formula, symmetry, functional, bulk modulus [GPa]
Hf₂Cl₄I₃Br, No. 1, PET-OMat-S+D3(BJ) (machine-learned potential), 10
GaAl₄As₃Sb₂, No. 160, PBEsol, 63
BaScZn₂Ge₂, No. 164, MACE-MPA-0 (machine-learned potential), 52
Re₉C₂N, No. 189, PBEsol, 419